First-principles data

Q: What does rev-vdW-DF2 with HSE06 band edges give for the point defect Ag_{i} in rhombohedral lanthanum aluminate (μi = μi(pure element) for every species) (remark: a lower state may be missing; not checked against measurements)?
A: The defect formation enthalpy with the Fermi energy at midgap is 8.04 eV and the stable charge state q at midgap EF is 1 e.

Q: What does DFT-HSE06 give for the (V_{Al}–Ga_{Al}) defect complex in θ-alumina in C2/m (charge -2, spin 1/2, on the Al site with 4 O at a mean 1.77 Å and the Al site with 4 O at a mean 1.77 Å, about C1 symmetry, nucleus: O with 2 Al at 1.89 to 1.90 Å, with the most spin)?
A: The isotropic ¹⁷O HFCC is -47.8 MHz, the A_dip(¹⁷O) (A∥ = A_iso + 2A_dip) is -133 MHz, the ¹⁷O quadrupole coupling constant is -15.5 MHz, the EFG asymmetry parameter η is 0.24, the spin-up minus spin-down electron count in the atom's Voronoi cell is 0.901 electrons and the s-orbital spin population in the atom's PAW sphere is 0.013 electrons.

Q: What does LAK on r2SCAN geometries give for a Ga atom (bonded to 4 O; 3.88 Å from the defect) at interstitial H (charge -1; as H on metal; nearest metals Ga at 1.6 Å, Ga at 2.9 Å, In at 3.4 Å, In at 3.4 Å and Ga at 3.5 Å) in amorphous InGaO_x (In/Ga = 1/5) (remark: such values missed their lab check; a learned potential made the glass; usually not the lowest form at this charge)?
A: The ⁷¹Ga quadrupolar coupling constant C_Q is -16.1 MHz.

Task: estimate the rev-vdW-DF2 result for the surface reaction CH3CH(CH3)OH* → CH3C(CH3)OH* + H* over Ir(111) in the presence of 3.1 adsorbed acac groups per nm² (1.61 nm² cell, acac: acetylacetonate) (remark: this method missed its lab check on clean surfaces' barriers; the layer has a lower arrangement that the search missed; the layer rearranges into a higher form than its reference, and a lower one may exist; the search may have missed a lower arrangement of the layer; a lower path, on which other bonds change too, may exist; the barrier may be too low, as DFT didn't follow the whole path).
Answer: intrinsic activation energy of the surface step, from the adsorbed reactant 1.87 eV and transition-state energy referenced to the vapour-phase reactant 1.35 eV

Q: What does HSE06 ΔSCF on r2SCAN+rVV10 geometries give for a Si atom (in Cl2Si; bonded to 2 Cl, and to C and Si of the surface) of reacted SiCl2 (turned into CH3Cl2Si (with CH3 from the slab, on Si)) on low-cristobalite SiO2 (101) facet carrying trimethylsilyloxy groups at 2.4/nm² and OH at 2.4/nm² (coverage = 0.61/nm2) (remark: not checked against measurements; one of several forms of this termination; other products may be lower)?
A: The ΔBE(Si 2p3/2) vs. gas-phase SiCl2 (reference Si bonded to 2 Cl) is -2.92 eV.

Task: estimate the r2SCAN+rVV10 result for Cr_Mo–H_ad defect pair in a free-standing trigonal-prismatic (2H) MoTe2 monolayer (remark: the same atoms are lower as another defect; such values missed their lab check).
Answer: ε(2-/-) − Ev 1.50 eV, Ec − ε(2-/-) -0.33 eV and (-1/-2) transition level referenced to vacuum -3.58 eV

Task: estimate the DFT-HSE06 result for the point defect Hg_{Ti} in tetragonal strontium titanate in I4/mcm (charge -1, spin 1/2, about C1 symmetry, nucleus: Hg with 6 O at 2.09 to 2.26 Å, part of the defect and with the most spin) (remark: this charge is never the stable one; some of the distortion may be the host's own; the isotropic part lacks core polarization).
Answer: isotropic ¹⁹⁹Hg hyperfine coupling a -1711 MHz and anisotropic ¹⁹⁹Hg hyperfine constant b (A∥ = a + 2b) -164 MHz

Q: What does DFT-HSE06 give for Mo on Sb's site in stibnite Sb2S3 in Pnma (on the 4c site with 5 S neighbours at a mean 2.70 Å) (remark: a further charge may be stable)?
A: The most positive stable charge state is 3 e.

Task: estimate the HSE06 on r2SCAN geometries result for an O atom (bonded to 2 Ga and 1 Zn at 1.83 to 1.98 Å) in amorphous oxide with a metal composition of In:Ga:Zn = 1:2:1 (quenched structure 8, no defects) (remark: such values missed their lab check; a learned potential made the glass; the sign means little, as η is near 1).
Answer: electric quadrupole coupling constant C_Q of the O-17 nucleus -5.63 MHz

Task: estimate the transition-state theory on r2SCAN+rVV10 result for the etch step (*NH)2(*O)SiF + HCl(g) → (*NH)2SiClF + *OH (HCl breaking the Si-O back bond) on a-Si2N2O with coverages of 1.7 nm⁻² for NH2, 3.4 nm⁻² for OH and 3.4 nm⁻² for NH (at the Si initially coordinated to one F (1.59 Å), one O (1.64 Å) and two N (1.69, 1.71 Å), cleavage of its 1.64 Å bond, 1.18 nm² surface cell) (remark: this method missed its lab check on barriers; a higher saddle may lie on the way; its edge-sharing tetrahedra may be unusually reactive; one patch of a glass that a learned potential made; one site of one small amorphous model; the surface is metastable, as it has a lower form).
Answer: log10(r/s⁻¹) for barrier crossing per vacant site from the gas at 1 Torr and 250 °C -8.1 and log10(r/s⁻¹) for barrier crossing per vacant site from the gas at 1 Torr and 600 °C -3.8

Q: What does HISS + transition-state theory with r2SCAN prefactors give for an O vacancy in amorphous In-Ga-Zn oxide (In:Ga:Zn = 2:3:1) (174-atom sample no. 6) (remark: a learned potential made the glass; not checked against measurements; a lower path may be missing)?
A: The log10 of the frequency factor D0 for diffusion in cm²/s, charge +2, 100–400 °C is -0.8.

Task: estimate the DD-r2SCAN result for the point defect Sc_{Ce} in cubic ceria (net magnetization 1 μB (q = 0), 0 μB (q = -1)) (remark: from an extrapolated curve; such values missed their lab check).
Answer: ΔE_rel at q = 0, initial geometry q = -1 0.96 eV and Huang–Rhys factor in charge state 0, starting from the geometry of charge state -1 28

Q: What does r2SCAN+rVV10 give for a rutile TiO2 supercell (16 formula units) containing 1 interstitial H plus 1 Er substituting for Ti (most stable configuration found, fully relaxed cell, P1 symmetry) (remark: not checked against measurements; the rutile cell can't hold a distortion that may lower it)?
A: The ⟨Ti–X⟩ bond length is 1.951 Å, the shortest Ti–ligand distance is 1.846 Å, the Ti effective coordination number is 5.8, the maximum titanium offset with respect to its site in the ideal structure is 0.21 Å, the ⟨Er–X⟩ bond length is 2.172 Å and the shortest Er–ligand distance is 2.161 Å.

Q: What does DFT-r2SCAN give for the point defect Cd_{Ga} in monoclinic gallium oxide (Ga site with 6 O ligands, mean bond length 2.00 Å, net spin moment 1 μB when the charge is 0 and 0 μB when it is -1) (remark: from an extrapolated curve; such barriers missed their lab check, and real ones can be far lower)?
A: The non-radiative electron-capture barrier by Marcus theory, starting from charge state 0 is 1.83 eV.

Q: What does rev-vdW-DF2 give for CHOH adsorbed on Mo(321) precovered with 6.3 Br per nm² (1.11 nm² cell)?
A: The net charge of the adsorbed species by Bader analysis is -0.71 e, the change in surface work function after adsorption is 0.08 eV and the highest harmonic wavenumber of the adsorbate is 3196 cm⁻¹.

Q: What does r2SCAN+rVV10 give for a C atom (bonded to 2 H, O and C; one of 3 alike) of intact adsorbed (3-aminopropyl)triethoxysilane on Ru(0001) with 1 ML of H in fcc sites (coverage = 0.63/nm2) (remark: at best metastable, as a reacted form is lower)?
A: The C–H bond length is 1.09 Å, the C–O bond length is 1.44 Å, the C-C bond distance is 1.51 Å and the height above the topmost non-hydrogen atom of the adsorbate-free surface is 4.0 Å.